First-principles data

Formula & Case & Method & Remark & Result \\
\hline
F_O in amorphous Ga-Zn oxide (Ga:Zn = 1:1) & O site, d(O–Ga) = 1.83, 1.84 Å and d(O–Zn) = 1.98 Å in the pristine structure, E_F = E_CBM, chemical potentials from ½F2 and ½O2 & DD-PBE0 & a learned potential made the glass; not checked against measurements; one site in one model; includes a lasting rearrangement of the glass & charged-state formation energy (q = +1) 0.99 eV \\
CH2CHCH2 on N/Ti-terminated TiN(100) & - & rev-vdW-DF2 & this method missed its lab check & formation energy relative to CH4(g) and H2(g) 2.48 eV \\
single O atom on CoSi(100) (Co/Si termination) with 3.4 preadsorbed CO per nm² & simulation cell of 1.17 nm² in the surface plane & rev-vdW-DF2 & this method missed its lab check on clean surfaces & formation energy relative to H2O(g) and H2(g) -0.46 eV; change in E_ads with respect to the pristine surface (positive = less strongly bound) -0.02 eV \\
Hf(MeCp)(CH3) adsorbed on Hf/N-terminated HfN(100) & - & optB88-vdW//rev-vdW-DF2 & the same calculation in rev-vdW-DF2 missed its lab check & reaction energy of formation from solid hafnium, gaseous CH4 and gaseous H2 4.63 eV \\
Ga vacancy near the GaN(0001)/HfO2 interface & 6.1 Å from interface 1 on the GaN side, GaN (0001) (Ga face) meets HfO2, 4 N bonded site, E_F − E_VBM(GaN) = 0, elemental reference α-Ga & r2SCAN & one site in one model; not checked against measurements & ΔH_f (q = 0) 7.46 eV; ΔH_f (q = -1) 8.34 eV; ΔH_f (q = -2) 9.58 eV \\
an O vacancy near the interface of amorphous ZrO2 on amorphous Al2O3 & 5.2 Å into the amorphous Al2O3 from interface 1, at a site bonded to 3 Al, Fermi level at the VBM of amorphous ZrO2, against O2 molecules & r2SCAN & one site in one model; a nearby site is lower; a lower state of another sort isn't counted; a lower structure may be missing; not checked against measurements & ΔH_f (q = +2) 3.21 eV \\
V_Ga close to the coherent Al0.5Ga0.5N/GaN(0001) heterointerface, Al0.5Ga0.5N strained to GaN & 1.6 Å into the GaN from interface 2, the N face, (000-1), of GaN against Al0.5Ga0.5N, at a site bonded to 4 N, Fermi level at the VBM of GaN, against α-Ga & HISS & one site in one model; a hybrid's energy for a metal is a doubtful reference; not checked against measurements & ΔH_f (q = 0) 8.02 eV; ΔH_f (q = -1) 9.75 eV; ΔH_f (q = -2) 11.95 eV; ΔH_f (q = -3) 14.65 eV \\
CO-precovered Ru(0001) (5.9 CO per nm²) with adsorbed HCOO & simulation cell of 1.02 nm² in the surface plane & RPBE//rev-vdW-DF2 & the same calculation in rev-vdW-DF2 missed its lab check on clean surfaces & formation energy (gas-phase references: H2O, CH4, H2) 1.89 eV; change in E_ads with respect to the pristine surface (positive = less strongly bound) 0.33 eV \\
Ir(100) with adsorbed OCHCH2CO & - & r2SCAN+rVV10//rev-vdW-DF2 & the same calculation in rev-vdW-DF2 missed its lab check & formation energy (gas-phase references: H2O, CH4, H2) 3.25 eV \\
F_O in amorphous Ga-Zn oxide (Ga:Zn = 5:1) & mean across sites, E_F at CBM, reservoirs ½F2 and ½O2 & HSE06 (relaxed in HSE06) & a learned potential made the glass; not checked against measurements & charged-state formation energy (q = +1) 0.14 eV; charged-state formation energy (q = -1) 0.25 eV \\
Rh(100) with adsorbed CF3 & - & r2SCAN+rVV10//rev-vdW-DF2 & the same calculation in rev-vdW-DF2 missed its lab check & formation energy (gas-phase references: HF, CH4, H2) 1.97 eV \\
an O vacancy near the interface of ZrO2/SiO2 on Si(001) & 0.8 Å into the amorphous SiO2 from interface 3, the second interface of SiO2 with ZrO2, at a site bonded to 1 Si + 2 Zr, Fermi level at the VBM of Si, against O2 molecules & HISS & one site in one model; not checked against measurements & ΔH_f (q = +1) 5.80 eV; ΔH_f (q = -1) 8.01 eV \\
SiH3SiH2 adsorbed on Cl-precovered (9.1 nm⁻²) Si-terminated NbSi2(10-12) & simulation cell of 1.53 nm² in the surface plane & rev-vdW-DF2 & this method missed its lab check on clean surfaces; the surface itself rearranges; the layer rearranges into a higher form than its reference, and a lower one may exist; an adsorbed state may be short-lived; the layer has a lower arrangement that the search missed; the search may have missed a lower arrangement of the layer; may include a further rebuilding of the surface & formation energy relative to SiH4(g) and H2(g) 0.00 eV \\
O vacancy near the interface of amorphous Al2O3 on single-layer MoS2 & in a-Al2O3, 3.7 Å from interface 1, site bonded to 3 Al, E_F at the monolayer MoS2 VBM, referenced to molecular O2 & HISS & one site in one model; not converged with the cell's size; not checked against measurements & ΔH_f (q = +1) 4.35 eV \\
SiH3SiH2 adsorbed on Si-terminated CoSi2(111) carrying 3.4 preadsorbed C2H5C5H4 per nm² & simulation cell of 1.49 nm² in the surface plane & RPBE//rev-vdW-DF2 & the same calculation in rev-vdW-DF2 missed its lab check on clean surfaces; the layer has a lower arrangement that the search missed & formation energy relative to SiH4(g) and H2(g) 0.56 eV \\
a Ge vacancy near the interface of pseudomorphic Ge on Si(001) & 8.0 Å into the Ge from interface 1, at a site bonded to 4 Ge, Fermi level at the VBM of Ge, against Ge & r2SCAN & one site in one model; not checked against measurements & ΔH_f (q = 0) 1.58 eV; ΔH_f (q = -1) 1.46 eV; ΔH_f (q = -2) 1.52 eV \\
SiHBr adsorbed on Si-terminated Mo5Si3(110) & - & RPBE//rev-vdW-DF2 & the same calculation in rev-vdW-DF2 missed its lab check & formation energy (gas-phase references: SiH4, HBr, H2) -1.19 eV \\
NH2 adsorbate on NiAl(100), Al-terminated & - & optB88-vdW//rev-vdW-DF2 & the same calculation in rev-vdW-DF2 missed its lab check & formation energy relative to NH3(g) and H2(g) -1.84 eV \\
O interstitial near the amorphous Al2O3/amorphous InGaZn4O7 interface & 0.1 Å into the amorphous Al2O3 from interface 1, bonded to 2 O in charge +2 and to 2 Al + 3 Zn in charge -2, E_F at the VBM of amorphous InGaZn4O7, vs. O2 molecules & HSE06 & one site in one model; its depth differs with its charge; not checked against measurements & ΔH_f (q = +1) 0.67 eV \\
Ru(cyclo[C(CHCH3)CHCHCHCH]) adsorbed on Ru/Si-terminated CsCl-type RuSi(110) precovered with 12.3 Si per nm² & 0.97 nm² cell & r2SCAN+rVV10//rev-vdW-DF2 & the same calculation in rev-vdW-DF2 missed its lab check on clean surfaces; the surface itself rearranges & reaction energy of formation from solid ruthenium, gaseous CH4 and gaseous H2 7.10 eV; change in E_ads with respect to the pristine surface (positive = less strongly bound) -0.67 eV \\
interstitial H near the interface of Al2O3 on In-terminated InAs(001) & 2.0 Å into the InAs from interface 2, the lower cation-terminated (001) face of InAs against Al2O3, bonded to 1 As at charge +1, bonded to 1 In at charge -1, Fermi level at the VBM of InAs, against H2 molecules & r2SCAN & one site in one model; not checked against measurements & ΔH_f (q = 0) 1.05 eV; ΔH_f (q = -1) 1.52 eV \\
CCHCHCCO adsorbed on Pt(111) & - & rev-vdW-DF2 & this method missed its lab check & formation energy (gas-phase references: CH4, H2O, H2) 5.95 eV \\
interstitial oxygen near the Al2O3/Ge(001) heterointerface & 0.6 Å into the Ge from interface 2, the lower (001) face of Ge against Al2O3, bonded to 2 Ge at charge 0, bonded to 1 Al + 2 Ge at charge -2, Fermi level at the VBM of Ge, against O2 molecules & r2SCAN & one site in one model; not converged with the cell's size; not checked against measurements & ΔH_f (q = 0) -2.39 eV \\
F on O's site in amorphous In-Zn oxide (In:Zn = 1:3) & at an O site originally bonded to Zn at 1.93 Å, Zn at 1.96 Å, In at 2.17 Å, Zn at 2.19 Å, Fermi level at the conduction band minimum, against ½F2 and ½O2 & HISS & a learned potential made the glass; not checked against measurements; one site in one model & charged-state formation energy (q = +1) -0.90 eV \\